The (010) surface of Hf$_{11}$Au$_6$N$_6$ in Cmcm was studied in r²SCAN (remark: on the Hf side of (010), next to Hf), where its final-state energy for H$_2$O dissociation onto adjacent sites (r2SCAN) equals -3.57 eV. The (110) surface of chalcopyrite BeSnAs$_2$ was studied in r²SCAN, where its γ$_{surf}$ equals 0.83 J m⁻². Within HSE, Ag$_3$Hg$_2$Al$_3$Te$_8$ in P$\bar{4}$ is found to have a calculated E$_g$ (direct) of 1.37 eV. Within r2SCAN+U, scaled to measurement, AgCdBr$_3$ in R$\bar{3}$ is found to have a r²SCAN+U emission energy E$_{em}$ of Mn²⁺ of 1.95 eV. A vacant Se site ($\mathrm{Va_{Se}}$) in Sc$_4$Se$_3$SCl$_4$ in Cmm2 was studied in the study of a defect in HSE06 (with r2SCAN+rVV10's lattice and size correction), where its donor ionisation energy E$_C$ − E$_D$ calculated with HSE06 equals 0.29 eV and its ionisation energy of the defect's deepest level with respect to the nearer band edge (HSE06) equals 0.65 eV. Within r2SCAN0, LaSc$_7$In$_8$F$_{48}$ in R$\bar{3}$ is found to have a formation energy of -3.65 eV per atom. Within r²SCAN, the (100) surface of AgSnF5 in C2/c is found to have a γ$_{surf}$ of 0.22 J m⁻². Within vdW-DF3-opt2, Tl5GeS4 in C2/m is found to have a volume of 30.0 Å^3/atom. The (001) surface of H2SiCO in Pnma was studied in r2SCAN+rVV10, where its γ$_{surf}$ equals 0.11 J m⁻². When CdSnO3 (perovskite type, Pnma) is measured, the density is 7.615 g/cm³ (X-ray cell volume). ilmenite CdSnO$_3$ in R$\bar{3}$ was studied in r²SCAN, where its theoretical density equals 7.12 g cm⁻³, its decomposition energy (negative if stable) equals 0 meV atom⁻¹ and its cohesive energy (E$_{coh}$) equals 4.18 eV per atom. Within HSE, Ba$_3$Ge$_2$Po$_6$ in R$\bar{3}$c is found to have a calculated band gap E$_g$ of 1.53 eV. Within r²SCAN, the (100) surface of TlScHfSe$_4$ in Pnma is found to have a γ$_{surf}$ of 0.40 J m⁻².